First-principles data

crystal, symmetry, functional, remark, result, measured
MgInO₂, R3̄m, r2SCAN+U, -, max. atomic moment 0.19 μB; saturation magnetization 0.00 T; magnitude of the spin polarization at the Fermi level 0.00 %; energy by which FM order is favored over the best competing order -6 meV per magnetic atom, -
LiCu₆O₈, P1̄, DFT-r2SCAN, the magnetic order is undecided, max. atomic moment 0.45 μB; saturation magnetization 0.07 T; magnitude of the spin polarization at the Fermi level 57 %; energy by which FM order is favored over the best competing order -13 meV per magnetic atom, -
Fe6GeTe3, P63/m, DFT-r2SCAN, -, max. atomic moment 2.76 μB; saturation magnetization 0.97 T; magnitude of the spin polarization at the Fermi level 20 %; energy by which FM order is favored over the best competing order 5 meV per magnetic atom, -
PbNiV₂O₈, C2/m, r2SCAN+U, -, max. atomic moment 1.70 μB; saturation magnetization 0.00 T; energy by which FM order is favored over the best competing order -1 meV per magnetic atom, -
Co3CdN, Pm-3m, DFT-r2SCAN, -, max. atomic moment 1.25 μB; saturation magnetization 0.78 T; magnitude of the spin polarization at the Fermi level 49 %; energy by which FM order is favored over the best competing order 46 meV per magnetic atom, -
SrMn(PO₄)₂, C2/m, r2SCAN+U, -, max. atomic moment 2.54 μB; saturation magnetization 0.00 T; energy by which FM order is favored over the best competing order -5 meV per magnetic atom, -
CeFeO₃ orthoferrite, -, r2SCAN+U, -, max. atomic moment 3.57 μB; saturation magnetization 0.00 T; energy by which FM order is favored over the best competing order -50 meV per magnetic atom, -
Y₇Co₆Al₅, Pmc2₁, DFT-r2SCAN, -, max. atomic moment 1.44 μB; saturation magnetization 0.00 T; magnitude of the spin polarization at the Fermi level 0.00 %, -
CoGe₂O₆, P4₂/mnm, r2SCAN+U, -, max. atomic moment 0.89 μB; saturation magnetization 0.00 T; energy by which FM order is favored over the best competing order -5 meV per magnetic atom, -
Ti6CuHgC3Bi, R3m, DFT-r2SCAN, the magnetic order is undecided, max. atomic moment 0.15 μB; saturation magnetization 0.05 T; magnitude of the spin polarization at the Fermi level 9 %, -
Ge₃₁TcTe₈Se₂₄, R3m, r2SCAN+rVV10, -, max. atomic moment 3.52 μB; saturation magnetization 0.00 T; energy by which FM order is favored over the best competing order -43 meV per magnetic atom, -
Co15Au5N4, P-3m1, DFT-r2SCAN, -, max. atomic moment 1.87 μB; saturation magnetization 1.11 T; magnitude of the spin polarization at the Fermi level 64 %; energy by which FM order is favored over the best competing order 27 meV per magnetic atom, -
Fe12Rh16Ga3, Fm-3m, DFT-r2SCAN, -, max. atomic moment 3.44 μB; saturation magnetization 1.48 T; magnitude of the spin polarization at the Fermi level 58 %; energy by which FM order is favored over the best competing order 57 meV per magnetic atom, -
MnPt, Pnma, DFT-r2SCAN, -, max. atomic moment 4.00 μB; saturation magnetization 0.00 T; magnitude of the spin polarization at the Fermi level 0.00 %; energy by which FM order is favored over the best competing order -194 meV per magnetic atom, "MnPt (ordered): ordered moment = 4.3 μB (for Mn, neutron diffraction)"
EuNi₂As₂, P4/nmm, DFT-r2SCAN, -, max. atomic moment 6.70 μB; saturation magnetization 0.00 T; magnitude of the spin polarization at the Fermi level 0.00 %; energy by which FM order is favored over the best competing order -11 meV per magnetic atom, -
Gd₆Y₆Al₁₆Si₃O₄₈, R3, DFT-r2SCAN, the magnetic order is undecided, max. atomic moment 6.87 μB; saturation magnetization 0.00 T; energy by which FM order is favored over the best competing order 0.0 meV per magnetic atom, -
Ti₃CuC₂, P6₃/mmc, DFT-r2SCAN, the magnetic order is undecided, max. atomic moment 0.10 μB; saturation magnetization 0.10 T; magnitude of the spin polarization at the Fermi level 35 %; energy by which FM order is favored over the best competing order 3 meV per magnetic atom, -
Mg8MoCd7GaSn15As32, P1, r2SCAN+rVV10, the magnetic order is undecided, max. atomic moment 0.63 μB; saturation magnetization 0.01 T; energy by which FM order is favored over the best competing order 0.0 meV per magnetic atom, -
KCr₂₀S₃₂, C2/m, DFT-r2SCAN, the magnetic order is undecided, max. atomic moment 2.78 μB; saturation magnetization 0.48 T; magnitude of the spin polarization at the Fermi level 100 %; energy by which FM order is favored over the best competing order 0.0 meV per magnetic atom, -
MgFe₅O₉, P1̄, r2SCAN+U, -, max. atomic moment 3.87 μB; energy by which FM order is favored over the best competing order -184 meV per magnetic atom, -
GdYSiO₅, P2₁/c, DFT-HSE06, the magnetic order is undecided, max. atomic moment 6.87 μB; saturation magnetization 0.00 T; energy by which FM order is favored over the best competing order 0.0 meV per magnetic atom, -
AlTcN2, C2, DFT-r2SCAN, -, max. atomic moment 0.76 μB; saturation magnetization 0.00 T; magnitude of the spin polarization at the Fermi level 0.00 %; energy by which FM order is favored over the best competing order -34.1 meV per magnetic atom, -
Fe₁₀GaB₃, Fm3̄m, DFT-r2SCAN, -, max. atomic moment 2.57 μB; saturation magnetization 1.83 T; magnitude of the spin polarization at the Fermi level 26 %; energy by which FM order is favored over the best competing order 163 meV per magnetic atom, -
ZnMnTeO₆, P4₂nm, r2SCAN+U, -, max. atomic moment 2.68 μB; saturation magnetization 0.37 T; energy by which FM order is favored over the best competing order 8 meV per magnetic atom, -
Co₂Zn₂N, P4/mmm, DFT-r2SCAN, -, max. atomic moment 0.97 μB; saturation magnetization 0.00 T; magnitude of the spin polarization at the Fermi level 0.00 %; energy by which FM order is favored over the best competing order -25 meV per magnetic atom, -
Co2WAl, Fm-3m, DFT-r2SCAN, -, max. atomic moment 1.37 μB; saturation magnetization 0.68 T; magnitude of the spin polarization at the Fermi level 88 %; energy by which FM order is favored over the best competing order 101 meV per magnetic atom, -
BaLaPt₅₀, R3̄, DFT-r2SCAN, the magnetic order is undecided, max. atomic moment 0.19 μB; saturation magnetization 0.10 T; magnitude of the spin polarization at the Fermi level 5 %; energy by which FM order is favored over the best competing order 0.0 meV per magnetic atom, -
Sc₅Si₄, Pnma, DFT-r2SCAN, the magnetic order is undecided, max. atomic moment 0.18 μB; saturation magnetization 0.09 T; magnitude of the spin polarization at the Fermi level 27 %; energy by which FM order is favored over the best competing order 2 meV per magnetic atom, -
Ba₂Pt₃Ge₃, P6₃/mcm, r2SCAN+rVV10, -, max. atomic moment 0.16 μB; saturation magnetization 0.00 T; energy by which FM order is favored over the best competing order -21 meV per magnetic atom, -
Y₄CuV₃O₁₆, C222, r2SCAN+U, the magnetic order is undecided, max. atomic moment 1.12 μB; saturation magnetization 0.14 T; magnitude of the spin polarization at the Fermi level 100 %; energy by which FM order is favored over the best competing order 0.0 meV per magnetic atom, -
Cu₂GaO₄, I4₁/amd, DFT-r2SCAN, -, max. atomic moment 0.89 μB; saturation magnetization 0.50 T; magnitude of the spin polarization at the Fermi level 100 %; energy by which FM order is favored over the best competing order 21 meV per magnetic atom, -
Cs₂Au, R3m, r2SCAN+rVV10, the magnetic order is undecided, max. atomic moment 0.03 μB; saturation magnetization 0.03 T; magnitude of the spin polarization at the Fermi level 9 %, -